1. Lu3U2O10 (space group C2/m): r²SCAN+U shifted to the HSE06 gap theoretical maximum power conversion efficiency of a 0.5 μm thick solar cell from direct absorption 22.0 %